| formula | symmetry | case | method | remark | result | measured |
|---|---|---|---|---|---|---|
| MnRh₆Ga | Pmmm | In atom occupying a Ga lattice site, 1 out of 4 | GGA-PBEsol | - | density of states within about 0.4 eV of the Fermi level 1.052 states/eV per atom; net spin moment of the cell 0.000 μB; largest spin moment on one atom 2.688 μB | - |
| nickel(II) orthosilicate spinel | - | Li atom occupying a Si lattice site, 1 out of 4 | HSE | - | theoretical widest gap near the Fermi level 1.896 eV; theoretical gap between filled and empty levels 0.000 eV; net spin moment of the cell 13 μB; largest spin moment on one atom 1.710 μB | - |
| Hf₅Si₃ | P6₃/mcm | Al atom occupying a Hf lattice site (8-fold site), 1 out of 20 | GGA-PBEsol | - | substitution energy 1.13 eV | - |
| Sc₃RhCo₂Ge₃ | Amm2 | (010)-oriented surface, slab thickness = 22.1 Å | N12 | - | density of states within about 0.2 eV of the Fermi level 0.698 states/eV per atom | - |
| BaMgAg2In | I-4m2 | (100) surface, 9.0 Å film | LDA | - | density of states within about 0.2 eV of the Fermi level 0.538 states/eV per atom | - |
| AlSnO₃ | P-31m | Zn atom occupying an Al lattice site, 1 out of 6 | GGA-PBEsol | - | substitution energy 6.28 eV | - |
| Hf2SnGeO8 | Cmm2 | P substituting for O (site 4 of 4), 1 in 32 | r²SCAN | - | net spin moment of the cell 1 μB; largest spin moment on one atom 0.493 μB | - |
| Ge₂Sn₂SeSTe₂ | Pm | - | r²SCAN | - | theoretical band gap 0.20 eV | - |
| Sr₂AuGe₃ | Fmmm | Zn atom occupying a Ge lattice site (site 2 of 2), 1 out of 12 | r²SCAN+SOC | - | density of states within about 0.4 eV of the Fermi level 0.292 states/eV per atom | - |
| Y₃Al₂ | P4/mbm | neutral Al on the Y site (6-fold site), 30-atom cell, Y-rich growth conditions | r²SCAN+D3(BJ)-ATM | - | formation energy 2.24 eV | - |
| Ta₂Mo₃ | R-3m | neutral Ta vacancy, supercell of 35 atoms | HSE | - | density of states within about 0.4 eV of the Fermi level 0.515 states/eV per atom | - |
| Sc₆RuP₂ | P-62m | (10-10)-oriented surface, slab thickness = 6.2 Å | LDA | - | density of states within about 0.2 eV of the Fermi level 1.264 states/eV per atom | - |
| Sc₄S₅Se | C2/m | (010)-oriented surface, slab thickness = 5.5 Å | HSE | - | theoretical smallest direct gap 1.514 eV | - |
| Zn₈SSe₄Te₃ | Pm | neutral Zn vacancy (site 6 of 8), supercell of 32 atoms | HSE | doubtful: the run may have ended in a false, metastable or unconverged electronic or spin state | theoretical widest gap near the Fermi level 1.938 eV; theoretical gap between filled and empty levels 0.000 eV | - |
| K2Ag2GeSe4 | Fddd | (001) surface, 10.7 Å film | LDA | doubtful: it includes the strain energy of another functional's geometry | surface energy 0.26 J/m2 | - |
| HfRuGa₅ | P4/mmm | W atom occupying a Hf lattice site, 1 out of 4 | GGA-PBEsol | - | substitution energy 2.79 eV | - |
| SrPbTeO₆ | P312 | neutral Pb self-interstitial, supercell of 27 atoms | SCAN | - | theoretical widest gap near the Fermi level 1.569 eV; theoretical gap between filled and empty levels 1.569 eV | - |
| RbH2OF | Pnma | (010) surface, 6.2 Å film | HISS | - | electron affinity 0.83 eV | - |
| Bi₄STe₅ | P1 | Cd atom occupying a Bi lattice site (site 4 of 4), 1 out of 12 | LDA | doubtful: it includes the strain energy of another functional's geometry | substitution energy 0.31 eV | - |
| Cs₂VF₄ | I4/mmm | (100)-oriented surface, slab thickness = 10.6 Å | r²SCAN | not the ground state | ionization potential 1.39 eV | - |
| Y₂Rh₂Zn | C2/c | (010)-oriented surface, slab thickness = 5.3 Å | SG4 | doubtful: it includes the strain energy of another functional's geometry | surface energy 1.51 J/m2 | - |
| zinc(II) selenide | P4₂/mnm | (001)-oriented surface, slab thickness = 12.0 Å | HSE | - | theoretical smallest direct gap 2.919 eV | bulk ZnSe (F-43m): band gap 2.7 eV (bulk) |
| In₃Al₂N₅ | R-3m | - | r²SCAN | - | theoretical widest gap near the Fermi level 1.928 eV; theoretical gap between filled and empty levels 1.928 eV | Al0.40In0.60N (alloy, P63mc): optical gap 2.3 eV (film, 298 K, apparent gap, high residual carrier concentration, optical transmittance) |
| V₄GaC₃ | P6₃/mmc | S atom occupying a C lattice site (site 1 of 2), x_S = 16.7% | r²SCAN+rVV10 | - | density of states within about 0.4 eV of the Fermi level 0.561 states/eV per atom | - |
| Rh₃Pt₁₃ | Amm2 | neutral Rh vacancy (next to 11 Pt and 1 Rh), 32-atom cell, Rh-rich growth conditions | GGA-PBEsol | - | formation energy 1.00 eV | - |
| Mg₂Zn₃Se₅ | I-4m2 | - | HSE | - | volume 24.4 Å³/atom | - |
| Hf₃Ta₄C₇ | P-1 | W atom occupying a Hf lattice site (site 2 of 2), 1 out of 6 | HSEsol | - | density of states within about 0.4 eV of the Fermi level 0.240 states/eV per atom | - |
| Y₂Hf₃Zn₂ | R3m | In atom occupying a Zn lattice site (next to 4 Hf, 4 Y and 3 Zn), 1 out of 8 | TM | - | density of states within about 0.4 eV of the Fermi level 0.724 states/eV per atom | - |
| Ta₃Mo | I4/mmm | - | r²SCAN+SOC | - | volume 17.3 Å³/atom | - |
| Mg₂ScZn₉ | C2/m | neutral Mg vacancy, supercell of 36 atoms | HSE | - | density of states within about 0.4 eV of the Fermi level 0.286 states/eV per atom | - |
| In₂Al₃Sb₅ | Imm2 | (100)-oriented surface, slab thickness = 8.9 Å | SCAN+rVV10 | doubtful: it includes the strain energy of another functional's geometry | surface energy 0.65 J/m2 | - |
| Cu₃Zn | P6₃/mmc | (10-10)-oriented surface, slab thickness = 8.8 Å | AM05 | - | density of states within about 0.2 eV of the Fermi level 0.338 states/eV per atom | - |